r²SCAN predicts that boundary diffusion of N in fcc Ir along the Σ11 (113)[1-10] symmetric tilt boundary (remark: this method missed its lab check) has a substitutional N energy relative to the most stable N site there of 0.80 eV and an energy of interstitial N above the most favourable N configuration there of 0.00 eV.